DFT results

formula & symmetry & system & functional & work function [eV] \\
\hline
Ni3RhSi2 & Pmc2_1 & (110) slab, 9.6 Å thin film & optPBE-vdW & 4.83 \\
NiRuMo2 & - & film, in (100) orientation,, film thickness ca. 8 Å, Miller indices {110} in the underlying tetragonal lattice, Ag substitution at the outermost Ni positions & HSE & 4.39 \\
SnPb3Se4 & C2/m & (010) slab, 10.7 Å thin film & LDA & 4.60 \\
Rh2BaSb & R-3m & (10-10) slab, 7.8 Å thin film & EV93 & 2.66 \\
Ga4Eu & I4/mmm & (100) slab, 4.3 Å thin film & GGA-PBEsol & 4.21 \\
AlAuNiZr & P-3m1 & (10-10) slab, 14.7 Å thin film & SOGGA & 3.86 \\
Mg2LaPt & Cmcm & (010) surface, 10.3 Å film & r2SCAN+SOC & 2.67 \\
CrV8 & I4/mmm & (100) slab, 17.7 Å thin film & GGA-PBEsol & 3.90 \\
AlAu & Pnma & (010) slab, 5.3 Å thin film & r2SCAN+SOC & 4.19 \\
Ti4GeC2Bi & P-6m2 & (11-20) slab, 7.9 Å thin film & GGA-PBEsol & 3.84 \\
Cu3Ca2 & - & film, in (10-10) orientation,, approx. thickness 11 Å, Sr instead of the outermost Ca & r²SCAN & 2.81 \\
MoRh3Zn2 & P4/mmm & (101) surface, 8.2 Å film & WC & 4.41 \\
Sn6CuCo & R-3 & (10-10) slab, 3.5 Å thin film & GGA-PBEsol & 4.41 \\
Sn2Ni3Sb & Cmcm & (100) slab, 5.9 Å thin film & GGA-PBEsol & 4.48 \\
Zn2Ni5As & I4/mmm & (100) slab, 5.4 Å thin film & LDA & 4.88 \\
Al2Zn4Sc3 & C2/m & (010) slab, 6.5 Å thin film & HSE & 4.08 \\